crystal & system & method & silicon–phosphorus separation along the bond to the leaving group [Å] & magnitude of the imaginary frequency ν‡ [1/cm] \\
\hline
second transition state in the aqueous oxidation of the Si-P bond of SiH2(OH)-PH2 (a cluster model of phosphorus-doped silicon) by peracetic acid with HF & 3 further explicit waters, etchant at 1 mol/L, its parts already together, multistep oxidation; at this point: P-O forms, Si-P breaks, O-O breaks and 2 H transfers & B3LYP-D4/C-PCM & 2.366 & 284 \\